compound & symmetry & case & method & result & measured \\
\hline
CsEuF₃ & Pm-3m & - & PBE & magnetic moment 1.39 μB per atom & - \\
ZrCo₅ & P6/mmm & - & PBE & volume 13.0 Å³ per atom & - \\
CuNiF₆ & R-3 & element: Li & r2SCAN & mean binding energy of Li in the voids 5.69 eV per atom; mean voltage on filling with Li 5.69 V; swelling on filling with Li 11.0 %; Li atoms taken up per formula unit 1; energy above rivals once filled with Li 28 meV per atom & - \\
ThRhGe & Cmcm & - & r2SCAN & volume 21.4 Å³ per atom & - \\
MgBeF₄ & I-4 & - & HSE06 & computed band gap 9.06 eV & - \\
PBrCl₈ & Cm & - & r2SCAN+D4 & volume 28.3 Å³ per atom & - \\
LuCd₂NbO₆ & P2₁/c & - & HSE06 & formation energy -2.32 eV per atom & - \\
Bi2Se3 & C2/m & - & HSE06 & computed least direct gap 0.96 eV & Bi2Se3 (tetradymite, R-3m): band gap 0.27 eV (298 K) \\